DFT (r2SCAN) gives hexagonal beryllium (space group P6₃/mmc, hexagonal) (sheared along [2-1-10] on (0001), cell otherwise free to relax) a d(Be–Be) (most elongated Be–Be bond, shear strain γ = 0%) of 2.212 Å, a d(Be–Be) (most elongated Be–Be bond, shear strain γ = 1.4%) of 2.225 Å, a d(Be–Be) (most elongated Be–Be bond, shear strain γ = 3.5%) of 2.247 Å, a d(Be–Be) (most elongated Be–Be bond, shear strain γ = 7%) of 2.288 Å, a d(Be–Be) (most elongated Be–Be bond, shear strain γ = 10.5%) of 2.333 Å and a d(Be–Be) (most elongated Be–Be bond, shear strain γ = 14%) of 2.381 Å.